Simulation summary

Al4As3Sb (space group Pmm2), (100) biaxial strain, ε = -2.4% | DFT-PBE | maximum first-shell Sb–neighbour separation r_max 2.622 Å | out-of-plane strain ε⊥ for the (100) orientation 1.558 %
Ba2Sb2O5 (space group P21/c), (001) biaxial strain, ε = +2% | DFT-r2SCAN | maximum first-shell Sb–neighbour separation r_max 2.120 Å | out-of-plane strain ε⊥ for the (001) orientation -1.178 %
In3AlSb4 (space group Cm), +3% biaxial strain in the (010) plane | DFT-r2SCAN | maximum first-shell Sb–neighbour separation r_max 2.922 Å | out-of-plane strain ε⊥ for the (010) orientation -1.702 %
Sb4P3I3 (space group Pm), under an applied pressure of 3 GPa | DFT-PBEsol | maximum first-shell Sb–neighbour separation r_max 3.199 Å | dilatation ΔV/V -8.949 %
GaAl4Sb5 (space group Cm), (100) biaxial strain, ε = +2.4% | DFT-PBE | maximum first-shell Sb–neighbour separation r_max 2.746 Å | out-of-plane strain ε⊥ for the (100) orientation -1.423 %
Sb4Se3Te3 (space group Pm), -2% uniaxial strain parallel to [100] | PBE+D3(BJ) | maximum first-shell Sb–neighbour separation r_max 3.555 Å | average strain perpendicular to the loading direction 0.875 %
costibite (cobalt antimony sulfide), (100) biaxial strain, ε = -1% | DFT-PBEsol | maximum first-shell Sb–neighbour separation r_max 2.537 Å | out-of-plane strain ε⊥ for the (100) orientation 0.775 %
Pd2InSb (space group Pmma), (010) biaxial strain, ε = +2% | DFT-PBE | maximum first-shell Sb–neighbour separation r_max 2.787 Å | out-of-plane strain ε⊥ for the (010) orientation -2.742 %
In8AsPSb6 (space group Imm2), +0.75% uniaxial strain along [100] | DFT-r2SCAN | maximum first-shell Sb–neighbour separation r_max 2.856 Å | average strain perpendicular to the loading direction -0.225 %
SbGaS2Te (space group Imm2), under an applied pressure of 4 GPa | DFT-r2SCAN | maximum first-shell Sb–neighbour separation r_max 2.810 Å | dilatation ΔV/V -14.14 %
Sb4As3I3 (space group C2/m), (001) biaxial strain, ε = -2% | PBE+D3(BJ) | maximum first-shell Sb–neighbour separation r_max 3.491 Å | out-of-plane strain ε⊥ for the (001) orientation 2.628 %
InGa2AlSb4 (space group Pmm2), (100) biaxial strain, ε = -2.25% | DFT-PBEsol | maximum first-shell Sb–neighbour separation r_max 2.772 Å | out-of-plane strain ε⊥ for the (100) orientation 1.609 %
Ga6P4SbAs (space group Pm), (001) biaxial strain, ε = -2.4% | DFT-PBEsol | maximum first-shell Sb–neighbour separation r_max 2.585 Å | out-of-plane strain ε⊥ for the (001) orientation 1.152 %
Al4P2AsSb (space group Pmm2) | DFT-PBEsol | maximum first-shell Sb–neighbour separation r_max 2.613 Å
Ag12Sn3Sb (space group Pmm2), +1.5% uniaxial strain parallel to [100] | DFT-PBEsol | maximum first-shell Sb–neighbour separation r_max 2.997 Å | average strain perpendicular to the loading direction -0.564 %
FeSbO4 (iron antimonate) (space group F222) | DFT-r2SCAN | maximum first-shell Sb–neighbour separation r_max 1.975 Å